Simulation summary

Task: estimate the r2SCAN on HSE06 geometries result for Ni on Al's site in wurtzite AlN (space group P63mc) (charge -1, spin 1, about Cs symmetry, nucleus: Al with 4 N at 1.85 to 1.92 Å, 3.06 Å from the atom with the most spin).
Answer: e²qQ/h of ²⁷Al -4.53 MHz and spin density integrated over the atom's Voronoi cell 0.003 electrons